monoclinic HfO2 (P21/c), Sn on Hf's site next to W on Hf's site, charge +1, spin 1/2, about C1 symmetry, nucleus: W with 7 O at 1.93 to 2.21 Å, part of the defect and with the most spin by PBEsol on HSE06 geometries (remark: transition-metal guests' couplings missed their lab check; much of the isotropic part may be the PAW potential's error; the PAW potential made test molecules' isotropic parts too large; the orbital term is left out, and may be large; the isotropic part lacks core polarization) -> isotropic hyperfine parameter a for ¹⁸³W -113 MHz
HZO (HfZrO4) (Pc, #7), point defect W_Hf, polar orthorhombic phase, Hf and Zr in alternate (001) planes, charge +1, spin 1/2, about C1 symmetry, nucleus: W with 7 O at 1.93 to 2.21 Å, part of the defect and with the most spin by DD-PBE0 on HSE06 geometries (remark: transition-metal guests' couplings missed their lab check; much of the isotropic part may be the PAW potential's error; the PAW potential made test molecules' isotropic parts too large; the orbital term is left out, and may be large; the isotropic part lacks core polarization) -> isotropic hyperfine parameter a for ¹⁸³W -192 MHz